First-principles data

LiMgZrRh in F-43m was studied in r²SCAN, where its formation energy equals -0.39 eV/atom.

EuNbO4 in P2/c was studied in r²SCAN, where its volume equals 12.1 Å³/atom.

Within GGA-PBEsol, BaCaMn2O6 in C2221 is found to have a magnetic moment of 0.00 μB/atom.

Mg2 Ni3 Si5 in No. 72 (spin-paired calculation) was studied in r²SCAN, where its calculated band gap equals 0.00 eV.

AgScP2S6 in P-31c was studied in GGA-PBE, where its density equals 2.68 g/cm³, its energy above competing phases equals -25 meV/atom and its cohesive energy equals 3.86 eV/atom.

C6H6O4N2S in No. 9 was studied in r²SCAN+D4, where its formation energy equals -0.24 eV/atom.

Within GGA-PBE, Mo3 Si2 in No. 127 (spin-paired calculation) is found to have a bulk modulus of 227 GPa.

KSc(C2O4)2·2H2O in No. 180 was studied in DD-r²SCANH, where its calculated band gap equals 7.97 eV.

Cu1 Na1 O6 V2 in No. 15 was studied in r²SCAN, where its magnetic moment equals 0.00 μB/atom.

NiMnSnS4 in P2/m was studied in r²SCAN, where its volume equals 18.7 Å³/atom.

CrB2O4 in I-4 was studied in r²SCAN+U (remark: the magnetic order is undecided), where its magnetic moment equals 0.57 μB/atom.

Within HSE, Cr1 Ni1 O3 in No. 148 is found to have a calculated least direct gap of 2.05 eV.